First-principles data

rev-vdW-DF2 gives a nanosheet of HfZrS4 [C2/m, monoclinic] (2 ML) an ionization energy of 6.52 eV.